Computed values

formula & space group & functional & inverse screening length [Å⁻¹] \\
\hline
HfGeO4 & I41/a & a fit to the RPA's screening (on r²SCAN's bands) & 1.52 \\
Bi2TlO4Br & No. 123 & a fit to the RPA's screening (on r²SCAN's bands) & 1.32 \\
HgSeS2 & No. 15 & a fit to the RPA's screening (on r²SCAN's bands) & 1.21 \\
cesium tin bromide (Cs4Sn3Br12) & No. 166 & a fit to the RPA's screening (on r²SCAN's bands) & 1.04 \\
La2GeI2 & No. 166 & a fit to the RPA's screening (on r²SCAN's bands) & 1.13 \\
YBS3 & No. 33 & a fit to the RPA's screening (on r²SCAN's bands) & 1.32 \\
Ag2SnTe2 & P-3m1 & a fit to the RPA's screening (on r²SCAN's bands) & 1.22 \\
calcium beryllium nitride (Ca2BeN2) & No. 12 & a fit to the RPA's screening (on r²SCAN's bands) & 1.32 \\
TlPb3Cl9 & Pm-3m & a fit to the RPA's screening (on r²SCAN's bands) & 1.20 \\
calcium zinc nitride (Ca2ZnN2) & No. 139 & a fit to the RPA's screening (on r²SCAN's bands) & 1.32 \\
cesium sodium cadmium telluride (CsNaCdTe2) & No. 119 & a fit to the RPA's screening (on r²SCAN's bands) & 1.11 \\
BeRbPO4 & No. 33 & a fit to the RPA's screening (on r²SCAN's bands) & 1.41 \\
cesium rubidium indium bromide (Cs2RbInBr6) & No. 225 & a fit to the RPA's screening (on r²SCAN's bands) & 1.16 \\
ZnGeF6 & No. 34 & a fit to the RPA's screening (on r²SCAN's bands) & 1.42 \\
PbB2O3F2 & No. 157 & a fit to the RPA's screening (on r²SCAN's bands) & 1.45 \\
PbIF & Pnma & a fit to the RPA's screening (on r²SCAN's bands) & 1.17 \\
BiNa6H2Br & No. 123 & a fit to the RPA's screening (on r²SCAN's bands) & 1.01 \\
strontium cadmium bromide (Sr3CdBr8) & No. 166 & a fit to the RPA's screening (on r²SCAN's bands) & 1.20 \\
MgBrCl & No. 14 & a fit to the RPA's screening (on r²SCAN's bands) & 1.27 \\
cesium phosphide (Cs2P3) & No. 69 & a fit to the RPA's screening (on r²SCAN's bands) & 1.15 \\
CsB2F7 & No. 1 & a fit to the RPA's screening (on r²SCAN's bands) & 1.39 \\
thallium thulium bismuth telluride (Tl5Tm2Bi3Te10) & No. 12 & a fit to the RPA's screening (on r²SCAN's bands) & 1.14 \\
demicheleite-(Cl) (BiSCl) & No. 62 & a fit to the RPA's screening (on r²SCAN's bands) & 1.23 \\
ordered LiSr0.5Ca0.5H3 & No. 123 & a fit to the RPA's screening (on r²SCAN's bands) & 1.25 \\
Tl2KBSe3 & No. 11 & a fit to the RPA's screening (on r²SCAN's bands) & 1.15 \\
LiBF4 & I41/a & a fit to the RPA's screening (on r²SCAN's bands) & 1.52 \\
Na5Li(O2)3 & P-62m & a fit to the RPA's screening (on r²SCAN's bands) & 1.34 \\
BaBiF6 & C2 & a fit to the RPA's screening (on r²SCAN's bands) & 1.36 \\
barium gallium niobium oxide (Ba2GaNbO6) & No. 225 & a fit to the RPA's screening (on r²SCAN's bands) & 1.46 \\
wurtzite AlN & No. 186 & a fit to the RPA's screening (on r²SCAN's bands) & 1.38 \\
lead zinc fluoride (Pb2ZnF6) & No. 42 & a fit to the RPA's screening (on r²SCAN's bands) & 1.35 \\
Ag2In2GeSe6 & Cc & a fit to the RPA's screening (on r²SCAN's bands) & 1.20 \\